Simulation summary

At the rev-vdW-DF2 level, the reaction CH2CH(CH)O* + O* → CHCH(CH)O* + OH* on Rh(100) shows a carbon-hydrogen distance in the activated complex (bond being broken) of 1.44 angstrom, a transition-state H–O distance for the bond being formed of 1.24 angstrom, a magnitude of the imaginary frequency at the transition state in the rigid-slab approximation of 1598 1/cm, a Q_ads^TS (Bader, net) of -1.27 e and a ZPE difference between transition state and initial state of -0.15 eV.